tetragonal VNbF6 (I4/mmm), +0.5% strain applied along the [110] axis by DFT (PBEsol) -> lattice parameter a 5.656 Å, length of lattice vector c 7.912 Å, crystallographic density D_x 3.383 g/cm^3, mean distance to the closest neighbouring atom 1.983 Å, minimum first-shell coordination distance d_min of Nb 1.985 Å, longest Nb–X distance (X = first-shell neighbor) 2.013 Å